{"formula": "ScIn3Se6", "sg": "R3", "case": "start: r²SCAN", "xc": "GW (G0W0@r²SCAN)", "theoretical bandgap energy [eV]": 1.3}
{"formula": "Lu7Y8WO20(O2)6", "sg": "P1", "xc": "HSE06", "theoretical bandgap energy [eV]": 1.9}
{"formula": "TlAgSe", "sg": "Pnma", "xc": "HSE06", "theoretical bandgap energy [eV]": 1.2}
{"formula": "LaI2F", "sg": "P6_3/mmc", "xc": "HSE06", "theoretical bandgap energy [eV]": 3.7}